Computed values

GGA-PBEsol run on ordered ZrTe₀.₅Se₀.₅ (No. 74) (remark: doubtful: it relaxed to a cell whose proportions differ from the given one's by over 8%) finished: density of states within about 0.4 eV of the Fermi energy = 0.583 states/eV per atom, highest Γ-point phonon frequency of the simulation cell = 224.0 cm^-1, enthalpy of mixing ΔH_mix from the P4/nmm end members ZrSe and ZrTe = 28.82 meV per atom
WC run on ZrNi4Ga (F-43m) finished: density of states within about 0.4 eV of the Fermi energy = 0.817 states/eV per atom
AM05 run on CaGeIn₄S₈ (No. 160) finished: density of states within about 0.4 eV of the Fermi energy = 0.137 states/eV per atom
TM run on titanium lead germanide (Ti₈PbGe₃) (No. 44), P = 5 GPa finished: density of states within about 0.4 eV of the Fermi energy = 0.775 states/eV per atom